With r²SCAN, we obtain for osmium diffusion by exchange with a vacancy in Ti2AlN [P6_3/mmc] (substituting for Al, as a complex with a vacant Al site) (remark: this method missed its lab check; diffusion in real samples may be far faster) a Q with thermal equilibrium vacancies (relative to bulk Al) of 4.33 eV. With HSE06 on r2SCAN geometries, we obtain for an O atom (bonded to 2 In and 2 Ga; 3.11 Å from the defect) at an O vacancy (charge 0; the missing O was bonded to 2 Ga and 1 Zn; nearest metals Ga at 1.6 Å, Ga at 1.7 Å, Zn at 2.7 Å, Ga at 3.4 Å and Zn at 3.5 Å) in amorphous In-Ga-Zn oxide (In:Ga:Zn = 2:3:1) (remark: such values missed their lab check; a learned potential made the glass) a ¹⁷O quadrupolar coupling constant C_Q of 3.81 MHz. With r2SCAN with a full core hole, we obtain for an O atom (of a hydroxyl; neighbours Zn at 2.06 Å (which has 5 O), Zn at 2.14 Å (6 O), In at 2.18 Å (6 O); H at 0.972 Å; 0.97 Å from the defect) at interstitial H (charge +1; as a hydroxyl; nearest metals Zn at 2.5 Å, Zn at 2.5 Å, Zn at 2.5 Å, In at 2.7 Å and In at 2.8 Å) in amorphous In-Zn-O with In:Zn = 1:1 (1 eV line broadening, absolute energy scale set by the measured peak of ZnO) (remark: such values missed their lab check; a learned potential made the glass; includes a lasting rearrangement of the glass) an O K-edge absorption onset at a cross section of 0.25 Mb of 533.54 eV, an O K-edge XAS centroid (528–548 eV) of 539.46 eV, an O K-edge XAS peak position (1st of 2 peaks) of 536.9 eV and an O K-edge absorption peak energy (2nd of 2 peaks) of 539.6 eV. Calculations on an O atom (bonded to 2 Ga and 1 Zn; 2.85 Å from the defect) at an O vacancy (charge +2; the missing O was bonded to 2 Ga and 1 Zn; nearest metals Ga at 2.0 Å, Ga at 2.3 Å, Ga at 2.6 Å, Zn at 2.7 Å and In at 3.4 Å) in a-InGaZnO (In:Ga:Zn = 1:4:1) with HSE06 on r2SCAN geometries (remark: such values missed their lab check; a learned potential made the glass; includes a lasting rearrangement of the glass) yield a ¹⁷O quadrupolar coupling constant C_Q of 5.40 MHz. Calculations on the gas-phase abstraction Sc(Me-amd)Cp2 + CH3 → Sc(CH3NC(CH3)NCH2)Cp2 + CH4 (Me-amd: N,N'-dimethylacetamidinate) with ωB97X-D3(BJ) yield a Δ‡S at 298 K and 1 bar (doublet PES, referenced to separated reactants) of -154.5 J/(mol K) and a ΔE_ZPE (doublet TS minus separated reactants) of -1.0 kJ mol⁻¹. With DD-PBE0 on HSE06 geometries, we obtain for the nitrogen-boron pair (N_i–B_Al) in wurtzite aluminum nitride (charge +1, spin 1, about Cs symmetry, nucleus: N with 1 N at 1.27 Å and 2 Al at 1.89 Å, part of the defect, 1.27 Å from the atom with the most spin) (remark: the ground state is unsure) a ¹⁴N isotropic hyperfine coupling constant of 8.71 MHz, a ¹⁴N anisotropic hyperfine constant b (A∥ = a + 2b) of 11.7 MHz, a ¹⁴N nuclear quadrupole coupling constant of -1.89 MHz and a Voronoi spin population of the atom of 0.743 electrons. With r2SCAN+rVV10, we obtain for the band of the skeletal bend at N bonded to two C and two Ir (mixed with the skeletal bend at Ir bonded to 9 Ir and N; the 3rd highest in wavenumber of 3 such; one mode per cell) at the reacting site after the step Ti(NMe2)4 → Ti(NMe2)3* + NMe2* on bare Ir(111) (1.0 nm² cell) (remark: the product may have lower forms) a contrib. of named motion to band of 46 %. With r2SCAN on HSE06 geometries, we obtain for the scandium-fluorine pair (ScHf–FO) in ferroelectric orthorhombic hafnium dioxide (charge -1, spin 1/2, on the O site with 3 Hf at a mean 2.10 Å, about C1 symmetry, nucleus: Hf with 7 O at 2.04 to 2.26 Å, 5.93 Å from the atom with the most spin) (remark: this charge is never the stable one; the electron may be partly the host's own) a Voronoi spin population of the atom of 0.004 electrons. Calculations on F diffusion along the coincidence interface between Cu (111) and the N-terminated (0001) face of WC-type TaN (4:3 coincidence cell, rotation angle 30°, TaN strained by -0.6% and -0.6%) with RPBE (remark: the same calculation in r2SCAN missed its lab check; an idealized interface; some host atoms leave their sites in the lowest form) yield an energy of interstitial F above the most favourable F configuration there of 1.26 eV. Calculations on an interstitial H atom near the interface of a SiO2 layer on Ge(001) (7.2 Å into the Ge from interface 2, bonded to 2 Ge at charge +1, bonded to 1 Ge at charge -1) with HSE06 (remark: one site in one model; this method missed its lab check) yield a +1/-1 trap level above the germanium valence band edge of 0.36 eV, an energy from the +1/-1 defect level up to the conduction band minimum of germanium of 0.30 eV, a +1/-1 trap level above the valence band edge of amorphous SiO2 of 4.11 eV and a trap level (+1/-1) below EC of a-SiO2 of 3.36 eV. With rev-vdW-DF2, we obtain for Me3Ga on the clean (110) face of RuO2 (0.85 intact molecules per nm²) (remark: at best metastable, as a reacted form is lower in r2SCAN+rVV10) a shortest C_ads–Ru_surf bond distance of 2.37 Å. With PBEsol ΔSCF on r2SCAN+rVV10 geometries, we obtain for an Al atom (bonded to 2 C and 2 Cl) of intact adsorbed [AlMe2Cl]2 on α-cristobalite SiO2(101) with 4.9 single silanols per nm² (coverage 0.61 per nm²) (remark: not checked against measurements; partly dissociated, with a bond stretched by over 18%) a core-level Al 2p3/2 binding-energy shift (relative to Al bonded to 2 C and 2 Cl in gaseous [AlMe2Cl]2) of -0.83 eV. Calculations on an adsorbed Sb monomer on TiN(111) precovered with one monolayer of F in the positions of the next N atoms (no reaction with the surface) with PBEsol (remark: the same calculation in r2SCAN+rVV10 missed its lab check; rests on an intact structure that is metastable against reacting with the surface; an idealized termination) yield a −E_ads, relative to the free atom (positive for stable adsorption) of 0.02 eV. Calculations on arsenic replacing magnesium (AsMg) in MgZn3Se4 [P-43m] (alloy with an ordered atomic arrangement) with r2SCAN with HSE06 band edges (remark: such peaks were too low in GaN) yield an Eem (radiative h⁺ capture, initial charge 0) of 0.95 eV. With r²SCAN, we obtain for MgZnO2 (Pmc21) with Al on 3.12% of the Mg sites (6.6×10²⁰ cm⁻³) (ordered alloy, periodic array of neutral dopants, at the undoped r2SCAN lattice, no spin-orbit coupling) (remark: not checked against measurements) a valence-band shift ΔEv relative to the undoped crystal, aligned at the host cores of -0.015 eV, a retained spectral weight at the valence band maximum (VBM) of 95 %, an Al share of the VB edge of 0.0 %, a doping-induced conduction band edge shift (aligned at the host cores) of -0.058 eV, a Bloch character retained by the conduction band edge of 99 % and a CBM weight on Al of 0.7 %. With LC-ωPBE-D3(BJ)/SMD//B3LYP-D4, we obtain for Si–Si bond oxidation by H2O2 in the presence of NH3 in water (SiH2F-SiH3 cluster model of Si) (stepwise oxidation mechanism, with 3 additional explicit waters, etchant as a preformed complex at 1 M) (remark: this method missed its lab check) an effective activation Gibbs energy at 25 °C (maximum rise above the lowest preceding minimum, reactants included) of 51.7 kJ mol⁻¹ and a common logarithm of the transition-state theory (TST) rate per bond per second with 1 molar pre-associated etchant at 25 °C of 3.7. With r²SCAN, we obtain for a Zn atom (bonded to 4 O; 3.96 Å from the defect) at an O vacancy (charge 0; the missing O was bonded to 4 In; nearest metals In at 1.8 Å, In at 1.9 Å, In at 1.9 Å, In at 3.6 Å and In at 3.7 Å) in a-InGaZnO (In:Ga:Zn = 5:1:3) (remark: such values missed their lab check; a learned potential made the glass) a ⁶⁷Zn quadrupolar coupling constant C_Q of 18.4 MHz and an asymmetry ηQ of the quadrupole coupling tensor of 0.86. Calculations on a BaTiO3-based perovskite alloy with 4 Ca on the Ba sublattice and 4 Zr on the Ti sublattice per 8 formula units (one special quasirandom structure, stress-free, space group P1, pseudo-cubic axes ordered a ≤ b ≤ c) with PBEsol on r2SCAN+rVV10 geometries (remark: not checked against measurements) yield a mean Born effective charge Z*aa of Ti of 6.14 e, an average Born effective charge of Ti along the b axis of 5.89 e, an average dynamical effective charge of titanium in the c direction of 5.16 e, a mean Born effective charge Z*aa of Zr of 6.14 e, an average Born effective charge of Zr along the b axis of 6.13 e and an average dynamical effective charge of zirconium in the c direction of 5.82 e. Calculations on a single Mg adatom at an A step (with a square microfacet) of Hf(0001) with transition-state theory on PBEsol (remark: the same calculation in r2SCAN+rVV10 missed its lab check on barriers) yield a rate constant k(25 °C) per path for terrace hops of 1.2e+11 s⁻¹. Calculations on Ru(acac)2(CO)2 adsorbed on Al-terminated RuAl(100) precovered with 4.3 C2H5 per nm² (1.61 nm² cell, acac: acetylacetonate) with rev-vdW-DF2 yield a smallest bond length between O of the adsorbate and Al of the surface of 1.85 Å, a smallest bond length between C of the adsorbate and Al of the surface of 2.42 Å, a r_max(C–C), adsorbate-internal bonds of 1.50 Å, a max. C-O bond length (adsorbate) of 1.41 Å, a max. Ru-C bond length (adsorbate) of 2.44 Å and a Ru–O bond length in the adsorbate of 2.16 Å. Calculations on an In atom (bonded to 5 O; to 6 O without the defect; 2.47 Å from the defect) at an O vacancy holding one H (charge +1; as H on metal; the missing O was bonded to 2 In and 1 Zn; nearest metals Zn at 1.9 Å, In at 2.2 Å, In at 2.5 Å, Zn at 3.2 Å and In at 3.2 Å) in amorphous In-Zn-O with In:Zn = 5:1 with r²SCAN (remark: such values missed their lab check, which had only other elements; a learned potential made the glass) yield an indium-115 quadrupolar coupling C_Q of -276 MHz and an asymmetry ηQ of the quadrupole coupling tensor of 0.76. With HSE06, we obtain for interstitial zinc (Zn_i) in rhombohedral perovskite lanthanum aluminum oxide (remark: a lower state may be missing; r2SCAN misplaces the host's 4f levels; a charge may not be stable; the host's gap may be too narrow; this method missed its lab check) a (1+/0) charge transition level above the VBM of 4.87 eV, a (1+/0) charge transition level below the CBM of 0.61 eV, a (0/1-) charge transition level above the VBM of 5.06 eV and a (0/1-) charge transition level below the CBM of 0.42 eV. With DD-PBE0 on HSE06 geometries, we obtain for the gold-aluminum pair (AuSi–AlSi) in silicon-I (charge 0, spin 1, about C3v symmetry, nucleus: Si with 4 Si at 2.36 to 2.37 Å, 5.78 Å from the atom with the most spin, mean of 3 alike) (remark: the ground state is unsure; the isotropic part lacks core polarization) a ²⁹Si Fermi contact term of -4.93 MHz and an anisotropic ²⁹Si hyperfine constant b (A∥ = a + 2b) of -1.46 MHz. With r²SCAN, we obtain for cadmium-doped InSb (F-43m) with a dopant concentration of 9.0×10²⁰ atoms/cm³ (6.25% of the indium replaced) (periodic dopant array, charge state q = 0, cell fixed to the undoped r2SCAN+rVV10 lattice, no SOC) (remark: the same calculation in HSE06 missed its lab check) a calculated Eg(doped) − Eg(undoped), taken between host-like band edges of 0.026 eV. Calculations on SrO-terminated tetragonal SrTiO3 (001), bare before modification, with 2.5 O/nm² substituted by 2 Br each (cell area 1.21 nm²) with r2SCAN+rVV10 (remark: a rebuilt layer, which a real surface needn't reach) yield a shift of the vacuum level from the unmodified surface, relative to the potential deep in the slab of 3.28 eV. Calculations on potassium diffusion by exchange with a vacancy in niobium mononitride [P-6m2] (substituting for Nb, as a complex with a vacant Nb site) with PBEsol on r2SCAN geometries (remark: not checked against measurements; a structure wasn't relaxed in its final electronic state; activation energies built on it missed their lab check) yield a migration barrier within the (001) plane of 3.12 eV, an upper bound on the migration barrier for three-dimensional diffusion of 3.43 eV and a highest saddle-point energy for solute jumps, relative to the most stable solute–vacancy pair of 0.37 eV. Calculations on the recoil ejection of MoH from the surface of initially clean Mo(110) with 14.3 H atoms added per nm² (single trajectory, E_recoil = 8.426 eV, whole-group kick of MoH (shared ligands counted) outward along the normal, 10 Mo-Mo + 2 Mo-H + 2 H-Mo anchoring bonds, Mo depth 1.08 Å below the highest atom, 0.84 nm² cell at 0 K) with r2SCAN molecular dynamics yield an angle between the flight direction and the surface normal as the Mo comes clear of 27 degrees, an E∥ of Mo as it clears the surface of 0.07 eV, a kinetic energy in the slab upon escape of the molybdenum atom of 0.40 eV and a maximum slab-atom displacement d_max as the Mo clears the surface of 0.64 Å. Calculations on a Si atom (bonded to 4 O at 1.59 to 1.80 Å; 2.7 Å from the defect's centre; 4.5 Å into the amorphous SiO2 from the interface) at an O vacancy (charge +2; 5.7 Å into the amorphous SiO2 from the interface) in a stack of layer of (100)-oriented o-Hf0.5Zr0.5O2 with an amorphous SiO2 underlayer with PBEsol ΔSCF on HSE06 geometries (remark: atoms' shifts narrowly missed their lab check; one small model of the interface; the alloy is an ordered stand-in; includes a wider rearrangement of the stack; the frozen core made Si's shifts 12% too large in test molecules) yield a silicon 2p binding energy minus its average over the interior of the amorphous SiO2 lacking the defect of 1.08 eV, an initial-state component of the Si 2p binding-energy shift, referenced to the average peak position inside the pristine a-SiO2 of 1.33 eV and a final-state contribution to the Si 2p core-level shift relative to the mean line inside defect-free amorphous SiO2 of -0.25 eV. With harmonic transition-state theory on rev-vdW-DF2, we obtain for SiHCl3* → SiHCl2* + Cl* on Si-terminated tetragonal WSi2(112) with 8.0 Cl/nm² preadsorbed (A = 1.24 nm²) (remark: this method missed its lab check on clean surfaces' barriers; the surface itself rearranges; the layer rearranges into a lower form than its reference; the layer has a lower arrangement that the search missed; counts from the reactant's rearranged layer; the top may be too high, as its layer is in a higher form than the reactant's; may include a further rebuilding of the surface) a log10 kf(200 °C) in s⁻¹ of -27.0, a log10 kf(300 °C) in s⁻¹ of -20.2 and a log10 kf(400 °C) in s⁻¹ of -15.4. Calculations on the magnesium-carbon pair (MgSi–CSi) in 4H-silicon carbide (4H polytype, charge -2, on the Si site with 4 C at 1.88 to 1.89 Å, atom: C with 3 Si at 1.80 to 1.81 Å and 1 Mg at 2.08 Å, 2.1 Å from the defect) with r2SCAN ΔSCF (remark: such values missed their lab check) yield a ΔEB(C 1s) relative to the same site in the perfect lattice of -2.04 eV, a C 1s BE shift referenced to the mean over C sites in the pristine host of -2.06 eV, an initial-state C 1s binding-energy shift with respect to the corresponding site in the pristine crystal of -2.03 eV and a screening contribution to the C 1s binding-energy shift with respect to the corresponding site in the pristine crystal of -0.01 eV. Calculations on O on P's site next to interstitial H in zinc-blende InP [F-43m] (charge +1, spin 1/2, about C3v symmetry, nucleus: O with 1 H at 0.99 Å and 3 In at 2.39 to 2.41 Å, part of the defect, 0.99 Å from the atom with the most spin) with HSE06 (remark: this charge is never the stable one) yield an oxygen-17 hyperfine interaction tensor eigenvalue closest to zero of -114 MHz, an intermediate-magnitude principal value of the ¹⁷O hyperfine tensor of -114 MHz, a ¹⁷O principal hyperfine coupling constant (largest in magnitude) of -142 MHz and a core-polarisation term of the isotropic ¹⁷O HFCC of 4.21 MHz. With r²SCAN, we obtain for S occupying Si sites at the coincidence-lattice interface of tetragonal WSi2(110) against N-terminated TiN(111) (substituting for Si on the interface plane, one solute atom per 0.71 nm², matched at 4:9 surface cells, rotated by 0.2°, TiN strained by 1.2% and 0.4%) (remark: not checked against measurements; an idealized interface, with no sites tried inside the TiN) a segregation energy E_seg (zero: solute substituting in bulk WSi2, negative: bound) of -1.45 eV.